{"formula": "ZnIn4P4S", "sg": "R3m, rhombohedral", "case": "copper in an interstitial position", "xc": "a hydrogen-like model (on r²SCAN's band mass)", "remark": "a hydrogen-like estimate", "donor level below the CBM [eV]": 0.01, "distance of the deepest charge transition level from the closer band edge [eV]": 0.01}